With DFT-HSE06, we obtain for HfPb2GeO8 (No. 35) (on the lattice of HfSn2GeO8) a calculated smallest direct gap of 2.568 eV.
Calculations on SrScAu2Ga2 (No. 164) with DFT-PBEsol yield a density of 8.746 g/cm³, a mean distance to the nearest neighbour of 2.781 Å, a lattice constant a of 4.477 Å, a lattice constant c of 7.284 Å and a mean distance from the Sc site to its 12 nearest neighbours of 2.946 Å.
Calculations on Ga6N2P3As (No. 156) (+1% biaxial strain in the (0001) plane) with DFT-r2SCAN (remark: without LO-TO splitting) yield a top optical phonon of 621 cm-1.
Calculations on PdNiO2 (R-3m) (+1% biaxial strain in the (0001) plane) with DFT-HSE06 yield a calculated band gap of 0.00 eV.
Calculations on Ba2ZrTiN4 (P4mm) (-1.2% biaxial strain in the (001) plane) with DFT-r2SCAN (remark: without LO-TO splitting) yield a top optical phonon of 773 cm-1.
With DFT (LDA), we obtain for Y4Ru3In (No. 123) a volume of 19.9 Å³/atom.
Calculations on CaPdCuP2 (No. 119) with WC yield an energy of formation of -0.81 eV/atom.
Calculations on rock-salt TiC (+1.5% uniaxial strain along [110]) with DFT-HSE06 (remark: without LO-TO splitting) yield a top optical phonon of 531 cm-1.
With PET-OMat-S (machine-learned potential), we obtain for NdNi4Ag (F-43m) (remark: without LO-TO splitting) a top optical phonon of 274 cm-1.
Calculations on PtCo2NiGe2 (No. 25) with DFT-r2SCAN (remark: doubtful) yield a volume of 13.1 Å³/atom.
With DFT-r2SCAN, we obtain for ordered Ga0.4Al0.6P (No. 160) an energy of formation of -0.66 eV/atom.
Calculations on Zn7Se5Te2 (R3m) with PBEsol+D3(BJ) (remark: doubtful: it includes the strain energy of another functional's geometry) yield an energy of formation of -0.39 eV/atom.